First-principles data

| Formula | Case | Theory | Remark | Lowest segregation energy E_seg,min with respect to the most stable solute site in bulk Ir (negative if bound) [eV] |
|---|---|---|---|---|
| fcc Ir Σ9 (221)[1-10] symmetrical tilt grain boundary containing C | 1.13 solute atoms per nm² | RPBE | the same calculation in r2SCAN missed its lab check | -1.52 |